DFT results

a near-interface hydrogen interstitial in Al2O3/4H-SiC(0001) (4.9 Å into the amorphous Al2O3 from interface 1, the Si face, (0001), of 4H-SiC against Al2O3, bonded to 1 O at charge +1, bonded to 2 Al at charge -1) was studied in HSE06 (remark: one site in one model; its depth differs with its charge; this method missed its lab check), where its Hubbard U of the defect level, U_eff, with q = 0 as the middle charge state equals -3.49 eV.
a TiO2/HfO2 superlattice (anatase structure, (001) orientation) (1 and 1 cation planes in turn, stress-free, space group C2, the ideal anatase cell's axes a ≤ b) was studied in r2SCAN+rVV10 (remark: not checked against measurements), where its a-axis lattice constant equals 3.902 angstrom, its b equals 3.902 angstrom, its lattice parameter c equals 9.985 angstrom, its cell volume per formula unit equals 38.00 Å3 and its max(abs(α − 90°), abs(β − 90°), abs(γ − 90°)) equals 0.5 °.
Within transition-state theory on r2SCAN-D4//PBE0-D3(BJ), the gas-phase reaction PH2(iPr) → PH3 + propene (remark: not checked against measurements) is found to have a common logarithm of the unimolecular rate coefficient in the high-pressure limit (s⁻¹), 200 °C of -14.9, a common logarithm of the unimolecular rate coefficient in the high-pressure limit (s⁻¹), 300 °C of -9.9 and a common logarithm of the unimolecular rate coefficient in the high-pressure limit (s⁻¹), 400 °C of -6.4.
the reaction CNH* → CN* + H* on Ir(111) was studied in optB88-vdW//rev-vdW-DF2 (remark: not checked against measurements), where its surface reaction energy ΔE, each adsorbate in its own cell equals 0.46 eV.
N2 on α-quartz SiO2(0001) with 9.7 geminal silanols per nm² (molecularly adsorbed at 0.70 per nm²) was studied in HSE06-D3//r2SCAN+rVV10 (remark: the same calculation in r2SCAN+rVV10 missed its lab check), where its electronic adsorption energy ΔE_ads, exothermic negative equals -0.13 eV.
Within PBEsol, the Zr adatom on Al-terminated D023 Al3Zr(110) (unreconstructed, termination with the lowest surface energy) (remark: the same calculation in r2SCAN missed its lab check on pure metals' adatoms; its lowest form is Zr on Al's site plus Al adatom) is found to have an energy barrier to migration parallel to [-110] of 1.12 eV, a diffusion activation energy parallel to [-110], including the defect formation energy, for the stoichiometric crystal at 300 °C of 2.67 eV and a ΔE_mig (∥ [-110], relative to lowest metastable state on path) of 0.90 eV.
Within r2SCAN+rVV10//rev-vdW-DF2, cyclo[C(CHCH3)CHCHCHCH]* → cyclo[C(CHCH2)CHCHCHCH]* + H* on the Al-terminated (100) surface of RuAl (remark: not checked against measurements) is found to have a surface reaction energy ΔE, each adsorbate in its own cell of 0.76 eV.
Within detailed balance with unit sticking on rev-vdW-DF2, SiH2F2 adsorbed on the Mo (110) facet (remark: this method missed its lab check on binding energies; some starts fell apart, so it may be short-lived) is found to have a common logarithm of the desorption rate coefficient k_des in s⁻¹ at 200 °C of -5.4, a common logarithm of the desorption rate coefficient k_des in s⁻¹ at 300 °C of -1.6 and a common logarithm of the desorption rate coefficient k_des in s⁻¹ at 400 °C of 1.1.
Within rev-vdW-DF2 on r2SCAN+rVV10 geometries, the reaction Al-O + NH3 → Al-NH2 + H-O of one molecule with one Al-O bond in HfAl2O5 with an amorphous structure (at one 1.83 Å bond picked for a low transition state and for a low product, with the attacked Al bonded to 4 O, and the leaving O to 2 Al and 1 Hf at angles of 109° and 132° to the bond) (remark: barely checked against measurements; a learned potential made the glass; other bonds change too; probably about 0.2 eV too low, to judge by coupled cluster on molecules; the search is unsure in glasses with a metal) is found to have a transition-state energy relative to the gas-phase molecule and pristine glass of 1.64 eV.
Within DD-r2SCAN, the As(Ga) defect in gallium monoarsenide (total spin moment of 1 μB in the +1 charge state and 0 μB in the 0 charge state) (remark: this level is far from its measurements; such barriers missed their lab check, and real ones can be far lower) is found to have a classical thermal barrier for electron capture from the 1D configuration-coordinate model, starting charge state +1 of 0.37 eV, an electron capture barrier from Marcus theory (initial charge state +1) of 0.37 eV, an Eb,p (classical, CC diagram, q = 0 before capture) of 1.32 eV and a hole capture barrier from Marcus theory (initial charge state 0) of 1.04 eV.
Within HSE06 on r2SCAN geometries, an In atom (bonded to 5 O at 2.06 to 2.31 Å) in amorphous In-Zn oxide (In:Zn = 5:1) (defect-free, quenched sample 2) (remark: such values missed their lab check, which had only other elements; a learned potential made the glass) is found to have a ¹¹⁵In NQCC (C_Q) of 213 MHz.
gaseous AlH(vinyl) (name: hydrido(vinyl)aluminium) was studied in PBE0-D3(BJ)//ωB97X-D3(BJ) (remark: not checked against measurements), where its ionisation energy (vertical) equals 7.50 eV, its IP_ad equals 6.72 eV, its EA (vertical) equals 0.56 eV, its adiabatic electron affinity equals 0.98 eV and its VDE of the anion equals 1.28 eV.
gaseous W(tBu)Cl5 (name: (tert-butyl)pentachlorotungsten) was studied in binary-encounter-Bethe (BEB) theory on Hartree-Fock orbitals with an ωB97M-V threshold (remark: not checked against measurements; Hartree-Fock's electronic state may differ from DFT's), where its electron-impact total ionization cross section (TICS) at 10 eV equals 0.0706 Å², its electron-impact total ionization cross section (TICS) at 12 eV equals 0.443 Å², its electron-impact total ionization cross section (TICS) at 15 eV equals 2.85 Å², its electron-impact total ionization cross section (TICS) at 20 eV equals 9.57 Å², its electron-impact total ionization cross section (TICS) at 30 eV equals 19.3 Å² and its electron-impact total ionization cross section (TICS) at 50 eV equals 27.4 Å².
the reaction CN* → C* + N* on CoSi(100) was studied in non-spin-polarized r2SCAN+rVV10//rev-vdW-DF2 (remark: the same calculation in rev-vdW-DF2 missed its lab check; these minima needn't be the lowest), where its ΔE‡_fwd relative to the local minimum adjoining the TS on the reactant side equals 2.108 eV and its Ea,rev from the local minimum directly following the TS equals 0.581 eV.
the gas-phase ion-pair formation e⁻ + Ir(thd)(CO)2 → Ir(thd)(CO)⁻ + CO⁺ + e⁻ (thd: 2,2,6,6-tetramethyl-3,5-heptanedionato) was studied in r2SCAN-D4//ωB97X-D3(BJ) (remark: not checked against measurements), where its reaction threshold energy from thermochemistry at 0 K equals 15.33 eV.
Within a mean-field microkinetic model on RPBE//rev-vdW-DF2 (worse than guessing on published processes), ABC-type thermal ALD of Ru on Ru(10-15) with CpRu(CO)2Et (A), O2 (B) and H2 (C) (doses: 10 Pa for 2 s then 100 Pa for 10 s then 100 Pa for 10 s, with 5 s purges) (remark: this model missed its lab check; every site acts as a step edge in the model; the precursor already loosens a ligand as it lands; the model has no sink for the precursor's carbon, so any that stays limits growth; etching; that may be false, as this functional puts deposition too far uphill; the outcome rests on a by-product's vapour pressure, which is very unsure; etching may be this functional's error) is found to have a net Ru GPC at 400 °C of -22000 atoms/nm².